Calculated properties

Formula & Space group & System & Theory & Remark & Computed VBM–CBM gap [eV] & experiment \\
\hline
Mg1 Pt2 Sc1 Y1 & I-4m2, no. 119 & (001) in-plane biaxial strain of +0.5% & HSE06 & - & 0.00 & - \\
Al3 As3 In4 P4 & R3m, no. 160 & - & HSEsol+SOC & - & 1.34 & - \\
Mo1 Pt1 & P2_1/m, no. 11 & - & PBEsol+DMFT & - & 0.00 & - \\
Ba1 O6 Pt1 Se1 & P312, no. 149 & cell parameters taken from BaPtTeO6 & GW (G0W0@HSE06) & - & 4.16 & - \\
Cs2CdGeS4 & I-4 & - & HSE06 & - & 3.21 & - \\
C1 Mg1 Y1 Zr2 & P4/mmm, no. 123 & - & MS-B86bl & - & 0.00 & - \\
Hg3 Se1 Te5 Zn3 & Pmm2, no. 25 & - & HSE06 & - & 0.77 & - \\
MnP-type NiSi & Pnma, no. 62 & - & HSE12s & doubtful: it relaxed to a cell whose proportions differ from the given one's by over 8% & 0.00 & band gap = 0 eV (metallic, no gap) \\
Al3 As4 Ga1 In2 P2 & Cm, no. 8 & pressure: 2 GPa & HSE06 & - & 1.52 & - \\
La1 Lu1 Mg1 O6 Si1 & R3, no. 146 & - & WC & - & 4.90 & - \\
Pb1 S1 Se1 Sn1 & P2/m, no. 10 & (010) in-plane biaxial strain of +1.6%, no out-of-plane cell relaxation & HSEsol+SOC & - & 0.00 & - \\
Nb1 Pt1 & P4/mmm, no. 123 & - & HISS & - & 0.00 & Nb1 Pt1 (phase not stated): band gap = 0 eV (a metal, no gap) \\
YAu2As2 & P-3m1 & - & WC & - & 0.00 & - \\
H5 Ir1 Sr2 & I4mm, no. 107 & - & vdW-DF-C09 & - & 0.63 & - \\
H & P6_3/mmc, no. 194 & pressure: 1 GPa & sX-LDA & - & 7.96 & H2 (solid, P63/mmc) at ambient pressure: band gap = 15.0 eV (solid molecular hydrogen) \\
Mg3 S2 Se2 Te2 Zn3 & P1, no. 1 & - & B1WC & - & 2.24 & - \\